With PBEsol on HSE06 geometries, we obtain for a Mg-for-Si substitution neighboring an O-for-C substitution (MgSi–OC) in 4H-SiC (4H polytype, charge -1, spin 1/2, on the hexagonal site of C and the quasi-cubic site of Si, about Cs symmetry, nucleus: C with 4 Si at 1.88 to 1.90 Å, 4.45 Å from the atom with the most spin) an A_iso(¹³C) of 29.2 MHz, a ¹³C anisotropic hyperfine parameter b (A∥ = a + 2b) of 1.90 MHz and a Voronoi atomic spin population ρ of 0.022 electrons.